At the PET-OMat-S (machine-learned potential) level, TiPd5P (titanium palladium phosphide) in P4/mmm shows a formation energy of -0.62 eV per atom.